Computed values

When SnCoGe (tin cobalt germanide) in F-43m, cubic is calculated with AM05, the bulk modulus is 122 GPa.

In experiments on NaAlO2 (Pna21), the refractive index is 1.566 (at 589 nm). When alpha-sodium aluminate in R-3m, rhombohedral is calculated with DFT (PBEsol), the onset of strong absorption (10 per μm) is 5.539 eV, the reflectance at 589 nm is 7.607 %, the refractive index at 589 nm is 1.762, the extinction coefficient at 589 nm is 0.000, the refractive index at 193 nm is 1.993 and the extinction coefficient at 193 nm is 0.252.

When intermetallic Ta2WMo2 in I4mm, tetragonal is calculated with PBEsol+DMFT, the largest lasting moment of a d shell in the paramagnet is 0.090 μB, the largest instantaneous moment of a d shell is 1.720 μB and the mass enhancement of the quasiparticles is 1.046.

We ran TM on B2 MnPd ((001)-plane biaxial strain: +2.4%, cell clamped out of plane) (remark: not the ground state; doubtful) and found that its mean Fermi velocity is 5.282 10⁵ m/s and its energy relative to the unstrained cell is 13.79 meV/atom.

When SrBi2S6 (strontium bismuth sulfide) in P-31m, trigonal is calculated with HSE06 hybrid DFT, the computed smallest direct gap is 0.751 eV.

When Pt2CoNi in C2/m is calculated with DFT-LDA, the magnetic moment is 0.77 μB/atom.

When δ′-dititanium nitride (biaxially strained by +2% in the (001) plane) is calculated with PBEsol+DMFT, the largest lasting moment of a d shell in the paramagnet is 0.110 μB, the largest instantaneous moment of a d shell is 1.559 μB and the mass enhancement of the quasiparticles is 1.206.

We ran PET-MAD-S 1.6 (machine-learned potential) on Mg2NaInSe4 (magnesium sodium indium selenide) in Cm, monoclinic and found that its formation energy is -1.19 eV/atom.

We ran DFT (PBEsol) on Hg5Se2Te3 in R3m, rhombohedral (at the lattice parameters of Cd5Se2Te3) (remark: without LO-TO splitting) and found that its highest zone-center phonon is 168 cm-1.

We ran HSE06+D3(BJ) on aluminum monotelluride in Fm-3m, cubic (remark: doubtful: it includes the strain energy of another functional's geometry) and found that its energy relative to the R3m structure is 129.0 meV/atom.

When ZnPb2HgS4 (zinc lead mercury sulfide) in P-42m, tetragonal is calculated with r2SCAN meta-GGA (remark: without LO-TO splitting), the highest zone-center phonon is 284 cm-1.

When CuTlO2 (copper thallium oxide) in R-3m, rhombohedral is calculated with TASK, the density of states within about 0.2 eV of the Fermi level is 0.617 states/eV per atom and the mean Fermi velocity is 1.358 10⁵ m/s.

When Cd2Mg3S2Te3 in R3m, rhombohedral (biaxially strained by +1% in the (0001) plane) is calculated with HISS, the volume is 30.1 Å³/atom.

When intermetallic HfPdGa in P-6m2, hexagonal is calculated with DFT (PBEsol), the resistivity times mean free path, ρλ (in the basal plane) is 19.37 10⁻¹⁶ Ω m², the resistivity times mean free path, ρλ (along c) is 5.000 10⁻¹⁶ Ω m², the Poisson's ratio (Hill average) is 0.322, the longitudinal speed of sound in a polycrystal is 4.418 km/s, the transverse speed of sound in a polycrystal is 2.263 km/s and the elastic Debye temperature is 296.4 K.

We ran DFT (PBEsol) on Nb4InZnC2 (niobium indium zinc carbide) in P-6m2, hexagonal (remark: without LO-TO splitting) and found that its highest zone-center phonon is 660 cm-1.

When Sc2GaN3 (scandium gallium nitride) in I4/mmm, tetragonal (biaxially strained by +2% in the (001) plane) is calculated with ωB97X, the computed band gap is 6.30 eV.

When PtSnO in P3m1 is calculated with r²SCAN+rVV10 (remark: doubtful: the cell is unstable against strain in DFT), the elastic constant C11 is 145.5 GPa, the elastic constant C12 is 126.7 GPa, the elastic constant C13 is 53.13 GPa, the elastic constant C33 is 76.66 GPa and the elastic constant C44 is -28.09 GPa.

We ran rMS-RPBEl on YSc2Al3N6 (yttrium scandium aluminum nitride) in P-3m1, trigonal and found that its hole mass (harmonic mean over directions) is 0.429 m_e.

When Ca2Zn2OSe2F2 in I4/mmm is calculated with SevenNet-l3i5 (machine-learned potential), the bulk modulus is 67 GPa.

We ran r²SCAN+D3(BJ) on Ba3La3YO9 in R3 and found that its mean electronic relative permittivity is 3.941, its long-wavelength refractive index (mean over directions) is 1.985 and its birefringence (extraordinary less ordinary index) is 0.002.

We ran r2SCAN meta-GGA on RbInI2 (rubidium indium iodide) in C2/c, monoclinic (remark: doubtful) and found that its electron effective mass is 0.53 m_e.

We ran HSE12s on cubic perovskite BaMoO3 (+1% uniaxial deformation along [001], cell otherwise fixed) and found that its computed band gap is 0.00 eV.

When NbAsS in Immm, orthorhombic (-1.5% [001] uniaxial strain) is calculated with SevenNet-0 (machine-learned potential), the volume is 17.7 Å³/atom.

We ran r2SCAN meta-GGA on In2C3N6 in C2/m, monoclinic (+3% [100] uniaxial strain) and found that its computed smallest direct gap is 1.727 eV.